Calculated properties

Formula; Space group; System; Theory; Remark; Calculated band gap [eV]; measured
MgZnSn₂Sb₄ (magnesium zinc tin antimonide); I4̄; at 4.5 GPa; HSE06; -; 0.94; -
ThO₂ (thorium oxide); Fm3̄m; -; DD-RSH-CAM; -; 7.21; band gap 5.75 eV
PbCd2S3; Imm2; -; DD-RSH-CAM; -; 2.83; -
AgAl3; C2/c; -; r2SCAN+SOC; -; 0.00; -
Pb1 S1 Se1 Sn1; C2/m; -; HSE06; -; 0.24; -
TiNiCo4; F-43m; on the lattice of TiIrCo4; GGA-PBEsol; doubtful; 0.00; -
Al2 B2 O7 Sr1; R32; on the lattice of CaAl2B2O7; SCAN; -; 5.36; -
ScAl₃N₄ (scandium aluminum nitride); Amm2; at 4 GPa; mTASK; -; 4.20; -